Calculated properties

- intermetallic TaGa2Al (space group I4/mmm), (100) surface plane, slab thickness = 11.4 Å: r²SCAN mean distance to the nearest neighbour 2.684 Å, distance between the film's outermost nuclei 9.719 Å, shortest distance between two atoms 2.638 Å